compound, space group, system, theory, remark, result, measured
Ge2SSe, Pmn21, +1.2% biaxial strain in the (010) plane, TASK, doubtful, hole conductivity effective mass (directional harmonic mean) 0.344 m₀, -
18R-zinc sulfide, -, -0.5% [0001] uniaxial strain, WC, -, hole conductivity effective mass (directional harmonic mean) 0.399 m₀, unstrained ZnS (phase not stated): hole mass = 0.59 m_e
trigonal ordered Sn0.125Si0.875C, P3m1, -, r²SCAN+SOC, -, hole conductivity effective mass (directional harmonic mean) 0.738 m₀, -
trigonal ZrHf2SSe5, P3m1, -, vdW-DF-C09, -, hole conductivity effective mass (directional harmonic mean) 0.300 m₀, -
trigonal Cd6Te5Se, P31m, "biaxially strained by +2.4% in the (0001) plane, cell otherwise fixed", DFT-PBE, -, hole conductivity effective mass (directional harmonic mean) 0.125 m₀; total energy per atom referenced to zero strain 8.999 meV/atom; ⟨σ_∥⟩ (tension positive) 1.816 GPa, -
orthorhombic BST50 (BaSrTi2O6), Amm2, -, DFT-PBEsol, doubtful, hole conductivity effective mass (directional harmonic mean) 1.194 m₀, -
orthorhombic NiMnF4, Cmmm, "biaxially strained by +2% in the (001) plane, cell otherwise fixed", DFT-PBEsol, doubtful, hole conductivity effective mass (directional harmonic mean) 2.993 m₀, -
tetragonal magnesium hexafluorosilicate (MgSiF6), P4/mmm, -, DFT-PBEsol, -, hole conductivity effective mass (directional harmonic mean) 2.456 m₀, -